DFT results

## CuAlGe (F-43m), (110) surface, 6.1 Å film
DFT-HSE06 results
mean density of states in a window of roughly ±0.2 eV centred on EF: 0.389 states/eV per atom

## orthorhombic Hf3Pd2NiGaAl2(0 1 0) surface (Amm2, no. 38), 6.1 Å film
r²SCAN+rVV10 results
mean density of states in a window of roughly ±0.2 eV centred on EF: 0.780 states/eV per atom

## hexagonal Zr6SnBi2(10-10) surface (P-62m, no. 189), 6.7 Å film
DFT-PBEsol results
mean density of states in a window of roughly ±0.2 eV centred on EF: 1.328 states/eV per atom

## tetragonal DyCuSb2 (P4/nmm, no. 129)
LDA+U results
mean density of states in a window of roughly ±0.2 eV centred on EF: 0.334 states/eV per atom
spin polarization ratio near the Fermi energy: -8.62 %
largest atomic spin magnetic moment: 4.956 μ_B

## MgScZr (I4mm)
DFT (LDA) results
mean density of states in a window of roughly ±0.2 eV centred on EF: 0.801 states/eV per atom
average Fermi velocity: 2.742 10⁵ m/s

## MgMnGe, (100) film, about 8 Å thick, with Ga for the outermost Mg
DFT-PBEsol results
mean density of states in a window of roughly ±0.2 eV centred on EF: 0.579 states/eV per atom
spin polarization ratio near the Fermi energy: 11.71 %
largest atomic spin magnetic moment: 2.929 μ_B

## tetragonal Fe8Sn(0 0 1) surface (I4/mmm, no. 139), 5.3 Å film
DFT-PBEsol results
mean density of states in a window of roughly ±0.2 eV centred on EF: 1.079 states/eV per atom
spin polarization ratio near the Fermi energy: -53.03 %
largest atomic spin magnetic moment: 2.765 μ_B

## SrRhZn, thin film exposing the (100) face, about 9 Å thick (on the ordered crystal's own axes)
HSE12s results
remark: doubtful
mean density of states in a window of roughly ±0.2 eV centred on EF: 0.280 states/eV per atom

## CaZn (Pm-3m)
DFT (LDA) results
mean density of states in a window of roughly ±0.2 eV centred on EF: 0.689 states/eV per atom
average Fermi velocity: 6.003 10⁵ m/s

## tetragonal Ag2In3(1 0 0) surface (P4/mbm, no. 127), 7.5 Å film
DFT-r2SCAN results
remark: doubtful
mean density of states in a window of roughly ±0.2 eV centred on EF: 0.386 states/eV per atom

## FeNi5 (Cmmm)
DFT (LDA) results
mean density of states in a window of roughly ±0.2 eV centred on EF: 0.991 states/eV per atom
spin polarization ratio near the Fermi energy: -67.83 %
largest atomic spin magnetic moment: 2.763 μ_B

## Mo3Co2NiSi3 (P3m1), (11-20) surface, 7.6 Å film
DFT-PBEsol results
mean density of states in a window of roughly ±0.2 eV centred on EF: 0.789 states/eV per atom

## Mg5PdAg4, thin film exposing the (101) face, about 13 Å thick ({510} on the underlying cubic axes), with Cu for the outermost Ag
DFT-HSE06 results
mean density of states in a window of roughly ±0.2 eV centred on EF: 0.277 states/eV per atom

## Sc5Pd4Au (P4/mmm), (101) surface, 12.8 Å film
DFT-r2SCAN results
mean density of states in a window of roughly ±0.2 eV centred on EF: 0.656 states/eV per atom

## Hf4NbZn5 (P4/mmm), (101) surface, 9.8 Å film
optB88-vdW results
mean density of states in a window of roughly ±0.2 eV centred on EF: 0.929 states/eV per atom

## trigonal TiNb2Ru3(10-10) surface (P-3m1, no. 164), 15.2 Å film
vdW-DF3-opt2 results
remark: doubtful: the cells may differ in a second way, such as a distortion that only some of them made, so their differences needn't come from the stated change
mean density of states in a window of roughly ±0.2 eV centred on EF: 0.766 states/eV per atom